Formula  Symmetry  System  Theory  Remark  Result
V4FeW3  Im-3m  +1.8% shear strain between [110] and [001]  AM05  -  near-Fermi-level density of states (DOS, window half-width ≈ 0.2 eV) 0.543 states/eV per atom; E(ε) − E(0) 1.087 meV per atom; shear stress τ 1.524 GPa
Mg4Ag3In  P4/mmm  -  HSE06  -  near-Fermi-level density of states (DOS, window half-width ≈ 0.2 eV) 0.255 states/eV per atom
Ta2Se  P4/nmm  -2.4% uniaxial strain along [110]  rVV10  -  near-Fermi-level density of states (DOS, window half-width ≈ 0.2 eV) 0.713 states/eV per atom; E(ε) − E(0) 8.536 meV per atom; uniaxial stress (tension positive) -5.751 GPa
Zr3S4Te2  P-3m1  -  rVV10  -  near-Fermi-level density of states (DOS, window half-width ≈ 0.2 eV) 0.277 states/eV per atom; arithmetic mean of the Voigt and Reuss shear moduli 19.50 GPa; polycrystalline Young's modulus (Hill) 49.02 GPa; elastic stiffness constant C11 95.49 GPa; elastic stiffness constant C12 22.03 GPa; elastic stiffness constant C13 13.20 GPa
Ti2Au2Cu2InAl  P-4m2  -  rVV10  -  near-Fermi-level density of states (DOS, window half-width ≈ 0.2 eV) 0.560 states/eV per atom
Ti3Ir2PtAl3  P-62m  -  TM  -  near-Fermi-level density of states (DOS, window half-width ≈ 0.2 eV) 0.396 states/eV per atom
Au3Cu  Pm-3m  -  r2SCAN+D3(BJ)  doubtful  near-Fermi-level density of states (DOS, window half-width ≈ 0.2 eV) 0.318 states/eV per atom
W2Co  Cmmm  -  vdW-DF-cx  -  near-Fermi-level density of states (DOS, window half-width ≈ 0.2 eV) 0.936 states/eV per atom